Crystal, Symmetry, Case, Method, Remark, Result
magnesium aluminum boride Mg2AlB6, No. 191, "neutral B-site vacancy (site 1 of 2), supercell of 36 atoms", r2SCAN, -, density of states within about 0.4 eV of the Fermi energy 0.161 states/eV per atom
Pt5Rh3, I4/mmm, -, r2SCAN, "doubtful: the average over energy may be far from the value at the Fermi level itself, and can even change the other way", density of states within about 0.4 eV of the Fermi energy 1.539 states/eV per atom
tungsten cobalt silicide WCoSi4, No. 123, "neutral interstitial Co, supercell of 24 atoms", PBE, -, density of states within about 0.4 eV of the Fermi energy 0.351 states/eV per atom; spin polarization near E_F -3.77 %; total magnetization of the cell 0.712 μ_B; maximum local spin moment 0.449 μ_B
HfTi4N5, C2/m, "neutral N vacancy (next to 6 Ti), 30-atom cell", PBE, -, density of states within about 0.4 eV of the Fermi energy 0.440 states/eV per atom